crystal & symmetry & case & method & remark & calculated bandgap [eV] \\
\hline
SOCl₂ & P2₁/m & at 4 gigapascals & optB88-vdW & doubtful: it relaxed to a cell whose proportions differ from the given one's by over 8% & 2.17 \\
LaCoNiP2 & I-4m2 & +2% biaxial strain in the (001) plane, other dimensions held & DFT (LDA) & - & 0.00 \\